At the r²SCAN with HSE06 band edges level, the point defect Mg(i) in A-type La2O3 (Δμi = 0 for all elements, relative to the elemental phases) (remark: a lower state may be missing; not checked against measurements) shows a formation energy (EF = Eg/2) of 0.36 eV and a defect charge state q (EF at midgap) of 2 e.
At the transition-state theory on ωB97M-V//r²SCAN+rVV10 level, the ligand transfer F* + HCl → Cl* + HF, which hands Cl to a top Al atom (originally bonded to 2 O and 2 F) on amorphous Al2O3 with 7.2 F/nm² (1.11 nm² surface cell) (remark: r2SCAN+rVV10 missed its lab check on barriers; a lower path may exist; one patch of a glass that a learned potential made; the barrier may be largely the molecule's release from another site; the products lie above the transition state; the surface is metastable, as it has a lower form) shows a log10 of the rate of passing over the activation barrier in s⁻¹ per available site, gas reactant at 1 Torr, 150 °C of -0.9, a log10 of the rate of passing over the activation barrier in s⁻¹ per available site, gas reactant at 1 Torr, 250 °C of -0.3, a log10 of the rate of passing over the activation barrier in s⁻¹ per available site, gas reactant at 1 Torr, 350 °C of 0.2, a log10(k/s⁻¹) from the adsorbed state at 150 °C of 2.7, a log10(k/s⁻¹) from the adsorbed state at 250 °C of 4.5 and a log10(k/s⁻¹) from the adsorbed state at 350 °C of 5.8.
At the DFT-r2SCAN level, cubic MgO (Fm-3m) (stretched along [111], otherwise unconstrained) (remark: past the first instability in r2SCAN) shows a [1-10] lateral strain at a longitudinal tensile strain of 32.5% of 1.2 %, a [1-10] lateral strain at a longitudinal tensile strain of 35% of 1.6 %, a [1-10] lateral strain at a longitudinal tensile strain of 37.5% of 2.0 %, a [1-10] lateral strain at a longitudinal tensile strain of 40% of 2.5 %, a [1-10] lateral strain at a longitudinal tensile strain of 42.5% of 2.9 % and a [1-10] lateral strain at a longitudinal tensile strain of 45% of 3.3 %.
According to ωB97M-V//ωB97X-D3(BJ), gaseous BI (name: boron monoiodide) (remark: not checked against measurements) has a vertical electron affinity (VEA) of 0.32 eV, an electron affinity (adiabatic) of 0.55 eV and an anion VDE of 0.79 eV.